Simulation summary

r2SCAN-L run on C3Ta2Ti2 (C2/m), keeping the Cr2Ta2C3 lattice finished: density of states N(E) averaged over approximately E_F ± 0.2 eV = 0.204 states/eV per atom
HSE06+D3(BJ) run on Hf4S6Se4V (P3m1) (remark: doubtful: it includes the strain energy of another functional's geometry) finished: heat of formation = -1.56 eV/atom
MS-B86bl run on SnPtS2Te2 (P2/m), -3.6% uniaxial strain along [100] (remark: doubtful: the gap is so narrow that the bands may be crossed or inverted) finished: calculated E_gap = 0.09 eV
rMS-RPBEl run on AlC4Ca2 (I4/mmm) finished: average volume per atom = 14.7 Å^3/atom
optPBE-vdW run on AgPt2Ru (P4/mmm) finished: heat of formation = 0.02 eV/atom
MS1 run on BInNP (P3m1), under 10 GPa pressure finished: average volume per atom = 13.0 Å^3/atom
r2SCAN run on Cr3V (Immm) finished: lattice constant a = 2.862 Å, b lattice parameter = 4.043 Å, unit-cell parameter c = 8.104 Å, D_calc = 7.330 g cm⁻³, average nearest-neighbor distance = 2.462 Å
LDA run on FeCoSn2Si2 (C2) (remark: doubtful: the cell and its end members may not have kept one structure) finished: mixing enthalpy with respect to I422 FeCoSn4 and I422 FeCoSi4 = 155.1 meV per atom
LDA run on AlBaGa2Si (I4mm) finished: density of states N(E) averaged over approximately E_F ± 0.4 eV = 0.288 states/eV per atom, highest phonon frequency at q = 0 for the cell used in the calculation = 364.9 cm⁻¹
LDA run on Cr3Si-type Mo3Sn, under biaxial strain of -3% in the (001) plane finished: calculated E_gap = 0.00 eV
PET-MAD-S 1.6 (machine-learned potential) run on Nb5Pt2Ta3 (Amm2), [010]–[100] shear strain: +1.2% finished: strain energy E_s = 0.584 meV per atom, shear stress = 0.911 GPa
vdW-DF3-opt1 run on Cd2S5SeZn4 (R3m) finished: calculated E_gap = 1.11 eV
HSE06 run on Mo2Nb5V (C2) finished: density of states N(E) averaged over approximately E_F ± 0.2 eV = 0.734 states/eV per atom
r2SCAN run on InAlTe3 (R32) finished: heat of formation = -0.38 eV/atom
SevenNet-l3i5 (machine-learned potential) run on Al2NiTi (P3m1) finished: Hill-averaged shear modulus G_H = 14.64 GPa, polycrystalline Young's modulus (Hill) = 42.11 GPa, elastic tensor component C11 = 116.8 GPa, elastic tensor component C12 = 104.6 GPa, elastic tensor component C13 = 101.4 GPa, elastic tensor component C33 = 212.3 GPa
SevenNet-0 (machine-learned potential) run on F6MgSi (R-3) finished: average volume per atom = 11.9 Å^3/atom
HSE06 run on CuBOSe (Cc) finished: calculated minimum direct energy gap = 2.686 eV
PBEsol run on C2GaV4Zn (P-6m2) (remark: without LO-TO splitting) finished: highest optical phonon frequency at Γ = 738 cm⁻¹
PBEsol run on Ti6HfTa2In3 (Cmmm) finished: average volume per atom = 18.1 Å^3/atom
r2SCAN run on MoNV (P4/nmm) finished: density of states N(E) averaged over approximately E_F ± 0.2 eV = 0.567 states/eV per atom, polarization-averaged intraband plasma energy = 3.705 eV, free-carrier plasma energy in the ab plane = 4.056 eV, Drude plasma energy ħω_p along the c axis = 2.880 eV, orientation-averaged ρλ product = 12.13 10⁻¹⁶ Ω m², ρλ figure of merit for basal-plane transport = 10.65 10⁻¹⁶ Ω m²
vdW-DF3-opt2 run on Cs2HgGeCl6 (Fm-3m) finished: calculated E_gap = 0.49 eV
PBEsol run on ZnHgSe2 (Cm) finished: average volume per atom = 25.4 Å^3/atom
optB88-vdW run on BaO2Sr (P4/mmm) (remark: doubtful: the cell and its end members may not have kept one structure) finished: mixing enthalpy with respect to Fm-3m BaO and Fm-3m SrO = 53.29 meV per atom
PET-OMAD-S (machine-learned potential) run on Ga3Mo3Nb3Sc2Ti (Cmm2) finished: heat of formation = -0.29 eV/atom